C5H6N2O4 (space group P-1), +2% biaxial strain in the (010) plane; rVV10; calculated Eg: 3.0 eV
monoclinic W2TaS6 (space group Cm, no. 8); LDA; calculated Eg: 0.0 eV
tetragonal Al4Ga3Ba2Ge (space group P-4m2, no. 115), +4.5% equibiaxial strain in (001); HSE06; calculated Eg: 0.0 eV
NbP2 (space group C2/m), -3% biaxial strain in the (010) plane; HISS; calculated Eg: 0.0 eV
cubic PtHfSr2O6 (space group Fm-3m, no. 225), at 2.5 gigapascals; HSE06; calculated Eg: 3.8 eV
monoclinic TaHfTeSSe2 (space group Pm, no. 6), (001) in-plane biaxial strain of +2.4%, no out-of-plane cell relaxation; r2SCAN+rVV10; calculated Eg: 0.0 eV
tetragonal Al3CuAg2Mo2 (space group P4mm, no. 99); WC; calculated Eg: 0.0 eV
monoclinic PtTi2Se6 (space group C2/m, no. 12), at 6 gigapascals; LDA; calculated Eg: 0.0 eV
Co4PtPd2Ni3 (space group P4mm), at 20 GPa; AM05; calculated Eg: 0.0 eV
monoclinic Bi3CrSe6S2 (space group C2/m, no. 12), at the lattice parameters of CrSb3Se6S2; vdW-DF2; calculated Eg: 0.0 eV
monoclinic MoBr4 (space group C2/m, no. 12), uniaxial strain ∥ [001]: +1.6%; r2SCAN+rVV10; calculated Eg: 0.0 eV
tetragonal Al2NiIr2CrTi2 (space group P-4m2, no. 115); PBEsol+DMFT; calculated Eg: 0.0 eV